Computed values

[LDA] (0 0 1) Rb5H4Cl surface (I4/mmm, #139), t_film = 12.4 Å (remark: doubtful: it includes the strain energy of another functional's geometry): surface energy σ = 0.14 J/m²
[PBEsol] V (Im-3m), (110) surface, 8.5 Å film: density of states within about 0.2 eV of the Fermi energy = 1.623 states/eV per atom